DFT results

Formula, Space group, Functional, Remark, Magnetization M [μB per atom]
AsCdInTe, "R3m, rhombohedral", r2SCAN, -, 0.00
Ba5AgP3, P63/mcm, r2SCAN, -, 0.00
S4Zr3, "I4_132, cubic", r2SCAN, -, 0.00
Cu2GeO3, "C2/c, monoclinic", HSE06, -, 0.00
ScTaB4, Immm, r2SCAN, -, 0.00
I3NbTe, "P2/c, monoclinic", r²SCAN+rVV10, -, 0.00
LiNd2O3, "Pmmn, orthorhombic", r2SCAN, 4f moments left out, 0.00
O6Pb2TiV, "I4mm, tetragonal", r²SCAN+U, -, 0.00
In4MgP4Te, "Imm2, orthorhombic", r²SCAN+rVV10, -, 0.00
Co3Ge, "Fm-3m, cubic", r2SCAN, -, 1.11
CaF4NTa, "C2/c, monoclinic", r²SCANh, -, 0.00
GaMoO2, P2/c, r2SCAN, -, 0.00